Sr4IrRuO8 [Cmmm] by HISS → magnetic moment per atom 0.21 μ_B/atom
Ru$_{3}$Co$_{2}$(10-10) slab [P-3m1], d$_{slab}$ = 4.6 Å by GGA-PBEsol → magnetic moment per atom 0.56 μ_B/atom
MnNi$_{3}$(100) slab [I4/mmm], d$_{slab}$ = 5.3 Å by r²SCAN → magnetic moment per atom 1.54 μ_B/atom
KTmS$_{2}$ [R-3m] by HSE12 → magnetic moment per atom 0.50 μ_B/atom
Co$_{4}$Pt$_{5}$Ni(110) slab [P4/mmm], d$_{slab}$ = 3.8 Å by GGA-PBEsol → magnetic moment per atom 1.13 μ_B/atom
MgVN$_{2}$(11-20) slab [R-3m], d$_{slab}$ = 5.8 Å by HSE → magnetic moment per atom 0.25 μ_B/atom
MnIr$_{3}$Al$_{2}$(10-10) slab [P-3m1], d$_{slab}$ = 14.7 Å by r²SCAN → magnetic moment per atom 0.71 μ_B/atom
CaCo$_{2}$As$_{2}$(100) slab [P4/nmm], d$_{slab}$ = 8.1 Å by r²SCAN → magnetic moment per atom 0.33 μ_B/atom
YMnGe [P4/nmm] by GGA-PBEsol → magnetic moment per atom 0.65 μ_B/atom
Dy$_{2}$Pd$_{2}$Cd [P4/mbm] by PBEsol+SOC → magnetic moment per atom 1.85 μ_B/atom
PtV$_{2}$Se$_{6}$ [C2/m], freestanding sheet, 1 ML by r²SCAN → magnetic moment per atom 0.26 μ_B/atom
U2Ir2Sn [P4/mbm], (100) surface, 7.6 Å film by BEEF-vdW → magnetic moment per atom 0.75 μ_B/atom
TiFePt$_{2}$(100) slab [I4/mmm], d$_{slab}$ = 5.8 Å by WC (remark: doubtful) → magnetic moment per atom 0.54 μ_B/atom
TiNbO$_{4}$(100) slab [Pmma], d$_{slab}$ = 5.8 Å by GGA-PBEsol → magnetic moment per atom 0.05 μ_B/atom
Cr$_{4}$SnS$_{8}$ [F-43m] by HSE12s → magnetic moment per atom 0.92 μ_B/atom
Co$_{7}$Pt$_{3}$(100) slab [C2/m], d$_{slab}$ = 12.8 Å by GGA-PBEsol → magnetic moment per atom 1.37 μ_B/atom
Tl$_{2}$VCl$_{6}$ [Fm-3m] by SCAN+rVV10 → magnetic moment per atom 0.11 μ_B/atom
MgNi$_{3}$F$_{8}$ [R-3m], freestanding sheet, 1 ML by HSE → magnetic moment per atom 0.50 μ_B/atom
Fe$_{14}$CoNi [I4/mmm] by GGA-PBEsol → magnetic moment per atom 2.22 μ_B/atom
RuCo$_{2}$Ni$_{2}$Al$_{5}$ [P4mm] by r²SCAN → magnetic moment per atom 0.08 μ_B/atom
CoCu$_{3}$Al(110) slab [I4mm], d$_{slab}$ = 3.8 Å by DFT-LDA → magnetic moment per atom 0.35 μ_B/atom
IrNi$_{6}$Cu$_{5}$ [Immm] by GGA-PBEsol → magnetic moment per atom 0.12 μ_B/atom
PtCo$_{3}$Si$_{2}$ [Pmc2$_{1}$] by GGA-PBEsol → magnetic moment per atom 0.19 μ_B/atom
SrVZnF$_{6}$(11-20) slab [P312], d$_{slab}$ = 8.1 Å by vdW-DF-cx → magnetic moment per atom 0.33 μ_B/atom